Task: estimate the HSE06-D3(BJ)//r2SCAN+rVV10 result for the reaction O-H* + POCl3 → O-POCl2* + HCl (first ligand exchange) on (101) face of α-cristobalite (SiO₂) bearing 4.9 single silanols (≡Si–OH) per square nanometre (periodic cell with a 1.63 nm² cross section) (remark: not checked against measurements).
Answer: energy of adsorption of the unreacted species (exothermic taken as negative) -0.74 eV, E(separated products) − E(separated reactants) -0.99 eV, reaction energy from isolated reactants to adsorbed products (before desorption) -1.35 eV and energy required to desorb the gaseous product 0.36 eV

Q: What does rev-vdW-DF2//r2SCAN+rVV10 give for the reaction Al(CH3)3(g) → Al(CH3)2* + CH3* (dissociative adsorption; Al(CH3)2 goes to the Ge rest atom and CH3 to the Ge adatom) at an adatom and the nearest rest atom (bare Ge and bare Ge) on clean Ge(111)-(2×2) with adatoms (1.66 nm² slab cell) (remark: not checked against measurements)?
A: The precursor-state adsorption energy before reaction (negative = bound) is -0.80 eV and the reaction energy from separated reactants to product is -0.90 eV.

Q: What does ωB97M-V//r2SCAN+rVV10 give for the reaction O-AlMe2* + H2O → O-AlMe(OH)* + CH4 (co-reactant's ligand exchange; following O-H* + AlMe3 → O-AlMe2* + CH4; the grafted Al is bonded to one O and one OH of the surface) on amorphous HfO₂ with a surface OH concentration of 6.7 per nm² (1.19 nm² slab cell) (remark: not checked against measurements; one patch of a glass that a learned potential made)?
A: The precursor-state adsorption energy before reaction (negative = bound) is -0.73 eV and the E(separated products, best site found) − E(separated reactants) is -2.14 eV.

Q: What does RPBE//r2SCAN+rVV10 give for the reaction O-ZnCl* + H2O → O-Zn(OH)* + HCl (co-reactant's ligand exchange; following O-H* + ZnCl2 → O-ZnCl* + HCl; the grafted Zn is bonded to one O and one OH of the surface) on amorphous InGaZnO₄ surface with 6.9 OH groups per square nanometer (periodic cell with a 1.16 nm² cross section) (remark: not checked against measurements; one patch of a glass that a learned potential made)?
A: The energy of adsorption of the unreacted species (exothermic taken as negative) is -0.45 eV, the E(separated products) − E(separated reactants) is 1.48 eV and the reaction energy at the best site found, after byproduct desorption and relative to the separated reactants is 0.76 eV.

Q: What does RPBE//r2SCAN+rVV10 give for the etch step (*Si)2(*SiCl)Si• + PF5(g) → (*Si)2(*SiCl)SiF + PF4(g) (the dangling bond taking F from PF5) on Si(100)-(2×1), with one Cl on each dimer atom (1.18 nm² cell) (remark: not checked against measurements)?
A: The adsorption energy of the pre-reaction complex (negative if exothermic) is 0.11 eV, the E(separated products) − E(separated reactants) is -0.39 eV, the reaction energy from separated reactants to adsorbed products is -0.31 eV and the E_des of the gaseous product is -0.08 eV.